CF2 adsorbed on the fluorinated m-ZrO2(-111) surface with a surface F density of 18.0 nm⁻², non-dissociative adsorption, θ = 0.75 nm⁻² by RPBE-D3//r²SCAN+rVV10 (remark: not checked against measurements; the surface is metastable, as it has a lower form) -> adsorption energy (negative if bound) -0.48 eV